{"compound": "Ti2AgAl3", "space_group": "Cmmm", "method": "AM05", "DOS within ~0.2 eV of E_F [states/eV per atom]": 0.504}
{"compound": "CaLaIrGa", "space_group": "Amm2", "method": "AM05+SOC", "DOS within ~0.2 eV of E_F [states/eV per atom]": 0.694, "mean Fermi velocity ⟨v_F⟩ [10⁵ m/s]": 3.215}
{"compound": "Ta3Ru4Cu", "space_group": "Pmmm", "method": "HSE06", "DOS within ~0.2 eV of E_F [states/eV per atom]": 0.098}
{"compound": "Ca2N2Cl", "space_group": "C2/c", "method": "HSE06", "remark": "doubtful: a missing or small moment may come from starting with too little spin, or none", "DOS within ~0.2 eV of E_F [states/eV per atom]": 0.126}
{"compound": "Ga2Al3N3P2", "space_group": "R3m", "system": "at 7.5 gigapascals", "method": "PBEsol", "DOS within ~0.2 eV of E_F [states/eV per atom]": 0.114}
{"compound": "MnCoPtNi", "space_group": "Pmmm", "system": "-1.5% (001) biaxial strain", "method": "optB86b-vdW", "DOS within ~0.2 eV of E_F [states/eV per atom]": 1.133, "mean Fermi velocity ⟨v_F⟩ [10⁵ m/s]": 2.679, "spin polarisation in the vicinity of the Fermi level [%]": 35.36, "largest local spin magnetic moment μ_spin [μ_B]": 2.849, "strain energy E_s [meV per atom]": 5.967, "avg. in-plane stress (+ = tension) [GPa]": -5.212}
{"compound": "MgPt6Al", "space_group": "P4/mmm", "method": "PBEsol", "DOS within ~0.2 eV of E_F [states/eV per atom]": 0.691, "G_H [GPa]": 98.03, "Hill-averaged Young's modulus [GPa]": 257.7, "C11 [GPa]": 318.3, "C12 [GPa]": 186.8, "C13 [GPa]": 187.5}
{"compound": "NbMo4Pt2Ru", "space_group": "P-4m2", "method": "HSE06", "DOS within ~0.2 eV of E_F [states/eV per atom]": 0.337}